First-principles data

| compound | case | theory | remark | result |
|---|---|---|---|---|
| amorphous gallium zinc oxide with an atomic Ga:Zn ratio of 5:1 | O atom (bonded to 2 Ga and 1 Zn at 1.82 to 1.93 Å), defect-free, quenched sample 3 | r2SCAN | such values missed their lab check; a learned potential made the glass | electric quadrupole coupling constant C_Q of the O-17 nucleus 5.46 MHz; electric-field-gradient (EFG) asymmetry η 0.45 |
| amorphous In-Ga-Zn oxide (In:Ga:Zn = 1:4:1) | O atom (bonded to 2 Ga and 2 Zn; 3.02 Å from the defect) at interstitial H (charge -1; as a hydroxyl; nearest metals Zn at 2.4 Å, Ga at 2.5 Å, In at 2.6 Å, Zn at 2.7 Å and Zn at 2.7 Å) | r2SCAN | such values missed their lab check; a learned potential made the glass; it may ionize in a larger cell; metals trap two of the electrons, and in HSE06 such forms are almost never as stable as charge +1 | electric quadrupole coupling constant C_Q of the O-17 nucleus 4.19 MHz; electric-field-gradient (EFG) asymmetry η 0.20 |
| amorphous indium zinc oxide with an atomic In:Zn ratio of 2:1 | O atom (bonded to 3 In; 3.81 Å from the defect) at an O vacancy (charge +2; the missing O was bonded to 2 In and 1 Zn; nearest metals In at 2.1 Å, Zn at 2.4 Å, In at 3.0 Å, Zn at 3.0 Å and In at 3.2 Å) | HSE06 on r2SCAN geometries | such values missed their lab check; a learned potential made the glass; includes a lasting rearrangement of the glass | electric quadrupole coupling constant C_Q of the O-17 nucleus 3.00 MHz |
| amorphous gallium zinc oxide with an atomic Ga:Zn ratio of 1:1 | O atom (bonded to 2 Ga and 1 Zn; 2.47 Å from the defect) at an O vacancy holding two H (charge 0; as two H on metals; the missing O was bonded to 2 Ga and 1 Zn; nearest metals Ga at 1.8 Å, Ga at 1.9 Å, Zn at 2.4 Å, Zn at 2.6 Å and Ga at 3.4 Å) | LAK on r2SCAN geometries | such values missed their lab check; a learned potential made the glass; includes a lasting rearrangement of the glass | electric quadrupole coupling constant C_Q of the O-17 nucleus 3.92 MHz |
| amorphous In-Ga-Zn oxide (In:Ga:Zn = 2:1:3) | O atom (bonded to 1 In and 2 Zn; to 1 In and 3 Zn without the defect; 3.12 Å from the defect) at an O vacancy holding one H (charge -1; as H on metal; the missing O was bonded to 3 In and 1 Zn; nearest metals In at 2.0 Å, Zn at 2.4 Å, In at 2.4 Å, In at 2.5 Å and Zn at 2.9 Å) | LAK on r2SCAN geometries | such values missed their lab check; a learned potential made the glass; metals trap two of the electrons, and in HSE06 such forms are almost never as stable as charge +1; includes a lasting rearrangement of the glass | electric quadrupole coupling constant C_Q of the O-17 nucleus -3.34 MHz |
| amorphous mixed oxide of indium, gallium and zinc in the atomic proportions 1:3:2 | O atom (bonded to 1 In, 1 Ga and 2 Zn; 2.51 Å from the defect) at an O vacancy (charge +2; the missing O was bonded to 2 Ga and 1 Zn; nearest metals Ga at 1.9 Å, Zn at 2.1 Å, Ga at 2.6 Å, Ga at 3.2 Å and Zn at 3.3 Å) | LAK on r2SCAN geometries | such values missed their lab check; a learned potential made the glass | electric quadrupole coupling constant C_Q of the O-17 nucleus -2.11 MHz |
| amorphous indium gallium oxide with an atomic In:Ga ratio of 2:1 | O atom (bonded to 2 In and 1 Ga at 1.88 to 2.13 Å), defect-free, quenched sample 6 | r2SCAN | such values missed their lab check; a learned potential made the glass | electric quadrupole coupling constant C_Q of the O-17 nucleus 3.78 MHz; electric-field-gradient (EFG) asymmetry η 0.65 |
| amorphous mixed oxide of indium, gallium and zinc in the atomic proportions 3:2:1 | O atom (bonded to 2 Ga and 2 Zn; 3.96 Å from the defect) at interstitial H (charge +1; as a hydroxyl; nearest metals In at 2.5 Å, Zn at 2.5 Å, Zn at 2.8 Å, In at 2.9 Å and In at 3.0 Å) | r2SCAN | such values missed their lab check; a learned potential made the glass | electric quadrupole coupling constant C_Q of the O-17 nucleus 3.14 MHz; electric-field-gradient (EFG) asymmetry η 0.48 |
| amorphous mixed oxide of indium, gallium and zinc in the atomic proportions 5:1:3 | O atom (bonded to 1 In, 1 Ga and 2 Zn; to 1 Ga and 2 Zn without the defect; 2.74 Å from the defect) at an O vacancy holding one H (charge -1; as H on metal; the missing O was bonded to 2 In and 2 Zn; nearest metals In at 1.6 Å, In at 2.0 Å, Zn at 2.1 Å, Zn at 3.2 Å and Zn at 3.5 Å) | HSE06 on r2SCAN geometries | such values missed their lab check; a learned potential made the glass; metals trap two of the electrons, and in HSE06 such forms are almost never as stable as charge +1 | electric quadrupole coupling constant C_Q of the O-17 nucleus 3.74 MHz |
| amorphous mixed oxide of indium, gallium and zinc in the atomic proportions 1:2:1 | O atom (bonded to 2 In and 1 Zn; 3.40 Å from the defect) at an O vacancy (charge +2; the missing O was bonded to 2 In and 1 Ga; nearest metals Ga at 2.4 Å, In at 2.4 Å, In at 2.4 Å, Zn at 3.0 Å and In at 3.6 Å) | LAK on r2SCAN geometries | such values missed their lab check; a learned potential made the glass | electric quadrupole coupling constant C_Q of the O-17 nucleus -4.63 MHz |
| amorphous In-Ga oxide (In:Ga = 3:1) | O atom (bonded to 3 In and 1 Ga; 3.01 Å from the defect) at an O vacancy (charge 0; the missing O was bonded to 2 In and 2 Ga; nearest metals Ga at 1.7 Å, In at 2.3 Å, Ga at 2.4 Å, In at 2.5 Å and Ga at 3.5 Å) | r2SCAN | such values missed their lab check; a learned potential made the glass; the structure isn't a minimum in HSE06; it may ionize in a larger cell | electric quadrupole coupling constant C_Q of the O-17 nucleus -3.84 MHz; electric-field-gradient (EFG) asymmetry η 0.45 |
| amorphous indium zinc oxide with an atomic In:Zn ratio of 5:1 | O atom (bonded to 2 In and 1 Zn; 3.86 Å from the defect) at an O vacancy (charge 0; the missing O was bonded to 3 In and 1 Zn; nearest metals In at 2.0 Å, In at 2.2 Å, In at 2.5 Å, Zn at 3.3 Å and In at 3.5 Å) | LAK on r2SCAN geometries | such values missed their lab check; a learned potential made the glass; it may ionize in a larger cell | electric quadrupole coupling constant C_Q of the O-17 nucleus 3.50 MHz |